Calculated properties

decomposition of adsorbed RhH(PF$_{3}$) to adsorbed RhH and adsorbed PF$_{3}$ on the Rh(111) surface by rev-vdW-DF2 → Rh-F distance in the transition state (breaking bond) 2.64 Å, magnitude of the transition state's imaginary frequency (rigid slab) 95 cm-1, net Bader charge on the adsorbate in the transition state 0.03 e, zero-point correction to the forward barrier -0.06 eV